Simulation summary

At the WC level, tetragonal K2InH5 [P4/mmm, no. 123] shows a calculated bandgap energy of 1.19 eV. At the HSE level, Sr6Te3S2Se [C2] shows a calculated bandgap energy of 2.61 eV. At the r2SCAN+rVV10 level, monoclinic K3MgCdBiO6 [C2, no. 5] (at the lattice parameters of K3MgCoBiO6) shows a calculated bandgap energy of 2.19 eV. At the vdW-DF3-opt1 level, orthorhombic YNi4Sn [Cmmm, no. 65] shows a calculated bandgap energy of 0.00 eV.